Calculated properties

Within PET-OMat-S (machine-learned potential), triclinic Hf4NbSe6Te6V [P1, No. 1] (remark: doubtful: it includes the strain energy of another functional's geometry) is found to have a formation energy per atom of -0.9 eV per atom.
rhombohedral Li3SSbSe3 [R3m, No. 160] was studied in SevenNet-0 (machine-learned potential), where its formation energy per atom equals -0.7 eV per atom.
Within revTPSS, monoclinic Al6TiW [C2/m, No. 12] (remark: doubtful: it includes the strain energy of another functional's geometry) is found to have a formation energy per atom of -0.3 eV per atom.
Within mBEEF, trigonal CoIrO6Pb [P-31m, No. 162] (remark: doubtful: it includes the strain energy of another functional's geometry) is found to have a formation energy per atom of -0.9 eV per atom.
Within DFT (r2SCAN), tetragonal MoPtTi2 [P4/mmm, No. 123] is found to have a formation energy per atom of -0.7 eV per atom.
Within DFT (PBEsol), hexagonal AuMn3W2 [P6_3/mmc, No. 194] is found to have a formation energy per atom of 0.2 eV per atom.
monoclinic PdSi4Zr4 [C2/m, No. 12] was studied in PET-OMat-S (machine-learned potential), where its formation energy per atom equals -0.9 eV per atom.
Within DFT (PBEsol), tetragonal CuInOTe [P4/nmm, No. 129] is found to have a formation energy per atom of -0.6 eV per atom.
NbPt2Al [Fm-3m] was studied in PET-OMAD-S (machine-learned potential), where its formation energy per atom equals -0.6 eV per atom.
Within DFT (PBEsol), rhombohedral double perovskite Ba2BiO6Ta is found to have a formation energy per atom of -2.6 eV per atom.
monoclinic CoFe2Pt3 [P2/m, No. 10] was studied in DFT-LDA, where its formation energy per atom equals -0.1 eV per atom.
Within r2SCAN+D3(BJ), AuPO2 [Pm] is found to have a formation energy per atom of -1.2 eV per atom.